Simulation summary

- ZrO2:B (Pca2₁, 6.25% cation-site substitution, 1.56% of O sites vacant for charge balance), fully relaxed, one Zr30B2O63 SQS, lowest unconstrained polarization switching pathway found for 32 f.u.: r2SCAN+rVV10 (remark: the saddle is unconfirmed) V_TS per cation 33.81 Å3, computed band gap (at the transition state) 4.42 eV